rhombohedral Bi$_{2}$SbGaS$_{6}$ (R3m, rhombohedral) by BEEF-vdW (remark: doubtful) => electron band mass 0.32 m_e
rhombohedral Na$_{3}$InCl$_{6}$ (R3, rhombohedral) by PET-OMat-S (machine-learned potential) => lowest zone-centre optic mode frequency (negative when imaginary) 73.31 cm-1
trigonal RaSb$_{2}$O$_{6}$ (P-31m, trigonal), +3% biaxial strain in the (0001) plane by DFT-r2SCAN => energy difference ΔE with respect to the unstrained lattice 22.93 meV atom⁻¹, half-trace of the in-plane stress tensor (compression negative) 7.362 GPa
tetragonal SrFe$_{2}$Se$_{4}$ (I4/m, tetragonal) by v2-sregTM => density of states N(E) averaged over approximately E$_{F}$ ± 0.2 eV 0.789 states/eV per atom, spin polarization near E$_{F}$ 21.60 %, largest single-site spin moment (m$_{max}$) 1.797 μ_B
tetragonal Ti$_{2}$MnPt$_{2}$CuSn$_{2}$ (P-4m2, tetragonal) by rev-vdW-DF2 => average volume per atom 15.9 A^3/atom
MoIrCuAl5 (P3m1) by MS2 => density of states N(E) averaged over approximately E$_{F}$ ± 0.2 eV 0.561 states/eV per atom
monoclinic Cd$_{4}$Zn$_{2}$S$_{3}$Se$_{3}$ (C2/m, monoclinic) by SOGGA (remark: doubtful: it includes the strain energy of another functional's geometry) => formation energy from the elements -0.45 eV/atom
B2 VRu (Pm-3m, cubic), +2.4% uniaxial strain along [111], other dimensions held by CHGNet 0.3.0 (machine-learned potential) => energy difference ΔE with respect to the unstrained lattice 5.476 meV atom⁻¹, σ$_{uniaxial}$ (tensile > 0) 5.142 GPa
monoclinic C$_{2}$H$_{12}$F$_{6}$N$_{6}$Ti (C2/m, monoclinic) by rVV10 (remark: without LO-TO splitting) => ω$_{max}$(Γ) 3450 cm-1
triclinic Mg$_{2}$As$_{2}$O$_{7}$ (P-1, triclinic) by DFT-HSE06 => calculated VBM–CBM gap 5.04 eV
Mg2CdTe3 (I4/mmm) by r²SCAN+SOC (remark: doubtful: it includes the strain energy of another functional's geometry) => formation energy from the elements -0.77 eV/atom
orthorhombic GaSBr (Amm2, orthorhombic) by HSE06+D3 => calculated VBM–CBM gap 3.45 eV